Calculations on Ga5N2P2As (R3m) (on the lattice of Al5N2P2As) with DFT (r2SCAN) yield a calculated energy gap of 0.00 eV. With hybrid DFT (HSE06), we obtain for LaAgO3 (Ama2) (on the lattice of LaCuO3) (remark: doubtful: two programs disagree under PBEsol) a calculated energy gap of 2.94 eV.